DFT results

Formula & Symmetry & Theory & Result \\
\hline
MnGeO4 & Pmmm & r²SCAN & largest atomic magnetic moment 2.43 μB; saturation magnetisation μ_0M_s 0.00 T; min(E_non-FM) − E_FM -28 meV per magnetic atom \\
Fe8O15H6 & C2/m & r2SCAN+U+rVV10 & largest atomic magnetic moment 3.91 μB; saturation magnetisation μ_0M_s 0.00 T; min(E_non-FM) − E_FM -190 meV per magnetic atom \\
InCoV4CaSi & Pmma & r²SCAN & largest atomic magnetic moment 1.25 μB; saturation magnetisation μ_0M_s 0.01 T; abs(P(E_F)) 5 % \\
AlReO4 & C2/m & HSE & largest atomic magnetic moment 0.41 μB; saturation magnetisation μ_0M_s 0.00 T \\